Computed values

formula & symmetry & theory & remark & top zone-centre optical mode [cm⁻¹] \\
\hline
barium metatantalate & #55 & r²SCAN & without LO-TO splitting & 839 \\
SrCuF6 & #2 & r²SCAN & without LO-TO splitting & 619 \\